According to transition-state theory on optB88-vdW//r²SCAN+rVV10 (no better than guessing on published processes), the initial uptake of tetrakis(dimethylamido)hafnium after the inhibitor hexafluoroacetylacetone (enol) (100 Pa; a layer with a one-molecule gap in each cell wherever it stays) on bare W(110) against amorphous Si3N4 having 4.3 NH2 and 4.3 NH sites per nm² (precursor gas at 10 Pa) (remark: r2SCAN+rVV10 missed its lab check on sticking probabilities; first steps on ideal surfaces, not a film's selectivity; one patch of a glass that a learned potential made; the slab has a lower form; this approach missed its lab check on selectivity; uptake on Si3N4 may be too low; uptake on W(110) may be too high) has a log10 of the ratio of the uptake rate on W(110) to that on Si3N4 at 150 °C of -0.3, a log10 of the ratio of the uptake rate on W(110) to that on Si3N4 at 250 °C of -0.7 and a log10 of the ratio of the uptake rate on W(110) to that on Si3N4 at 350 °C of -1.0.